Computed values

We ran r2SCAN meta-GGA on tetragonal P42/nmc HfO2 with Sm substituting 18.8% of the cation sites and charge-compensating vacancies on 4.69% of the O sites (zero stress, one Hf26Sm6O61 special quasirandom structure (SQS)) (remark: not checked against measurements; the tetragonal cell is distorted, and is tetragonal only on average; nearer to cubic than to tetragonal) and found that its shortest pseudocubic lattice parameter is 5.150 angstrom, its length of the middle pseudocubic axis is 5.161 angstrom and its largest of the three pseudocubic cell lengths is 5.180 angstrom. When Ca-doped monoclinic HfO2 (P21/c) with Ca on 3.12% of cation sites and charge-compensating vacancies on 1.56% of O sites (εxx = εyy = -1% referred to the polar phase's (001) plane, this phase's own lowest-energy orientation, one SQS realization, Hf31CaO63) is calculated with DFT (PBEsol) (remark: not checked against measurements), the shortest pseudocubic lattice parameter is 4.971 angstrom, the length of the middle pseudocubic axis is 5.180 angstrom and the largest of the three pseudocubic cell lengths is 5.315 angstrom.